formula, system, theory, mean bond length from Ba to the ligand's phosphoryl O [Å], mean bond length from Ba to water [Å], number of hydrogen bonds donated to the outer waters, number of hydrogen bonds accepted from the outer waters
aqueous [Ba(C2H6O7P2)(H2O)7] complex, "tricapped trigonal prismatic, singlet, ligand bound by 2 phosphoryl O, protonated at alcohol O and phosphoryl O ×2; ligand, in any protonation state: 1-hydroxyethane-1,1-diphosphonate", B3LYP-D4/C-PCM with 12 explicit outer waters, 2.756, 2.919, 10, 10